YOF (C2/c), temperature: 1000, phases: crystal
functional: DFT (r2SCAN)
DFT-MD volume of the crystalline solid at 1000 K: 14.07 Å³/atom